Relaxed structures from a DFT study of the recoil ejection of Cl from the surface of a rearranged form of amorphous SiO2 with OH, then modified (OH replaced by Cl: 0.7 per nm²)

They can include metastable forms, forms that only their symmetry keeps from distorting, and reference structures, such as a clean host or a free molecule. Many lattices were held, and may come from another functional. Learned potentials proposed many of the starting structures, and made any amorphous part.

A slab (1 Cl, 11 H, 59 O and 29 Si atoms), relaxed in r2SCAN with the first 34 atoms held:
100
Lattice="12.0481 0 0 -0.1842 12.0409 0 0 0 25.2" pbc="T T F"
H 6.495 8.504 2
H 1.397 2.37 2.221
H 5.891 4.253 2.189
H 11.44 11.547 2.235
O 0.269 11.591 2.618
O 0.771 2.226 2.933
O 8.161 3.645 3.092
H 10.633 4.226 3.212
Si 6.606 3.958 3.436
Si 6.571 8.685 3.449
Si 0.771 0.764 3.654
O 7.192 10.182 3.743
H 2.94 4.14 3.884
Si 9.444 3.98 4.027
O 5.941 2.668 4.147
O 7.549 7.546 4.092
O 5.076 8.57 4.086
O 2.237 0.405 4.21
O 6.488 5.182 4.481
O 9.145 0.083 4.704
O 11.695 0.874 4.784
O 9.067 5.368 4.81
O 3.884 10.753 4.875
O 9.703 2.679 4.951
Si 7.654 6.183 4.968
Si 7.948 10.878 5
Si 3.326 0.06 5.346
Si 10.2 1.178 5.301
Si 4.285 9.267 5.312
O 8.806 9.659 5.647
O 2.968 8.441 5.835
O 6.863 11.426 6.101
O 5.329 9.28 6.562
O 2.308 11.819 6.685
Si 2.837 4.258 5.332
O 4.43 1.179 5.622
Si 5.25 2.552 5.595
O 2.691 5.837 5.591
O 4.24 3.75 5.961
O 1.637 3.426 6.063
O 7.466 6.448 6.532
O 6.454 2.628 6.632
Si 2.987 7.022 6.623
O 10.245 1.147 6.939
Si 9.235 9.618 7.239
O 4.473 6.907 7.282
O 10.708 10.205 7.542
Si 1.064 3.204 7.574
O 11.497 3.356 7.569
O 8.811 3.271 7.678
O 9.184 8.077 7.725
Si 7.007 11.559 7.72
O 1.88 6.959 7.785
Si 5.214 8.249 7.845
Si 7.378 2.545 7.914
Si 10.202 2.459 7.913
Si 7.936 7.073 7.931
O 1.457 1.736 8.134
O 8.129 10.458 8.103
Si 2.084 0.227 8.183
O 7.716 0.98 8.177
O 1.638 4.395 8.521
O 6.652 7.901 8.473
O 5.603 11.385 8.505
O 0.837 11.174 8.732
Si 1.441 5.94 8.963
O 8.362 5.95 8.989
O 4.304 8.837 9.037
Si 11.459 10.423 8.989
O 3.406 0.301 9.126
O 6.604 3.162 9.187
O 11.949 6.313 9.302
O 10.213 2.071 9.509
O 11.569 8.944 9.654
Si 4.666 11.923 9.73
H 10.597 0.19 9.847
O 10.566 11.289 10.014
O 2.325 6.23 10.298
Si 11.443 7.482 10.327
O 5.575 1.108 10.502
Si 8.875 5.83 10.521
Si 6.485 2.44 10.649
Si 4.212 9.131 10.624
O 9.485 4.342 10.739
Si 9.516 2.726 10.849
O 9.965 7.011 10.797
O 4.46 10.721 10.8
O 8.038 2.105 11.065
O 2.745 8.719 11.178
H 7.023 6.739 11.412
O 5.324 8.239 11.433
O 7.603 5.968 11.532
Si 2.037 7.297 11.507
O 0.425 7.476 11.597
O 5.807 3.429 11.722
H 6.262 4.278 11.85
H 5.016 7.916 12.291
Cl 10.675 2.191 12.409
O 2.713 6.798 12.893
H 2.542 5.908 13.215
